First-principles data

Crystal; Symmetry; System; Method; Remark; top zone-centre optical mode [cm^-1]
HfTaNbC3; Imm2; -1% uniaxial strain along [100]; SevenNet-0 (machine-learned potential); without LO-TO splitting; 573
WMoGe4; C2/m; -; DFT (PBEsol); without LO-TO splitting; 268
Si3CGe2; I-4m2; -2.4% uniaxial strain along [110]; GFN1-xTB (tight binding); without LO-TO splitting; 465
SrAg2Se2; P-3m1; -; r2SCAN meta-GGA; without LO-TO splitting; 165